First-principles data

Ti3Fe2Ga (space group P4/mmm), (110) facet, 8.2 Å film by optB88-vdW -> WF 4.06 eV
CaMgBi (space group I4/mmm), (100) facet, 9.0 Å film by PBEsol -> WF 3.67 eV
Au2InSn, (11-20)-cut slab, about 8 Å thick (on the ordered crystal's own axes), with Bi for the outermost In by HSE06 -> WF 4.14 eV
Au3Ge2 (space group P-1), (010) facet, 10.5 Å film by LDA -> WF 4.77 eV
Ti6CuTe2, (10-10)-cut slab, about 12 Å thick (on the ordered crystal's own axes), with Hf for the outermost Ti by mBEEF (remark: doubtful) -> WF 3.70 eV
Mg5Au6Ga (space group Immm), (001) facet, 6.9 Å film by PBEsol -> WF 4.13 eV
CoPtSi2 (space group P21), (001) surface, 14.1 Å film by r2SCAN -> WF 5.04 eV
Co3NiCu2 (space group P-6m2), (11-20) surface, 4.9 Å film by HSE06 -> WF 4.34 eV
V5Si3 (space group I4/mcm), (101) surface, 6.3 Å film by HSE06 -> WF 4.12 eV
Rh5Ge3, (100)-cut slab, about 14 Å thick, with Pd for the outermost Rh by r2SCAN -> WF 4.47 eV
CoNiCu3, (11-20)-cut slab, about 7 Å thick, with Pt for the outermost Co by PBEsol -> WF 4.65 eV
V2Mo3 (space group R-3m), (10-11) facet, 7.2 Å film by PBEsol -> WF 3.80 eV
Y3PtIn3Sn2 (space group P-62m), (10-10) facet, 6.5 Å film by r2SCAN (remark: doubtful) -> WF 3.65 eV
URh2Ge2 (space group P4/nmm), (100) facet, 4.1 Å film by r2SCAN (remark: not the ground state; doubtful) -> WF 3.74 eV
Sr2GdO4 (space group Pbam), (100) surface, 9.2 Å film by PBEsol -> WF 5.11 eV
IrPt2S6 (space group C2/m), sheet, 2 layers by r2SCAN+D3(BJ) -> WF 6.24 eV
AuCu2 (space group I41/amd), (001) surface, 17.2 Å film by HISS -> WF 4.75 eV
4H hexagonal Ag, (11-20) facet, 8.6 Å film by SCAN+rVV10 -> WF 4.28 eV; vs experimental value: Ag (Fm-3m): work function 4.46 eV (average value)
TaV2Si6 (space group C222), (001) surface, 6.4 Å film by HSE06 -> WF 4.26 eV
CaSc4Pd5 (space group P4/mmm), (110) facet, 9.4 Å film by HSE12s -> WF 3.37 eV
Co2ZnSn4 (space group R-3m), (10-11) surface, 10.8 Å film by r2SCAN -> WF 4.48 eV
PtPd5GeSi2 (space group Amm2), (010) surface, 22.3 Å film by v2-sregTM -> WF 4.69 eV
Sc2Se (space group Pnma), (100) facet, 7.2 Å film by LDA -> WF 3.64 eV
VSnSSe3 (space group Pm), 2D sheet, 2 layers by rev-vdW-DF2 (remark: doubtful) -> WF 5.70 eV